| Compound | System | Theory | Shortest bond length N-Ti [Å] | Longest bond length N-Ti [Å] | Bond length N-Si (to the adsorbate) [Å] |
|---|---|---|---|---|---|
| TiN(100) (clean surface) | surface N atom (bonded to 5 Ti, and to Si of the adsorbate; level with the adsorbate-free surface's top heavy atom) beside intact adsorbed Si2H6, coverage 0.86 × 10¹⁴ cm⁻² | r2SCAN+rVV10 | 2.14 | 2.25 | 1.75 |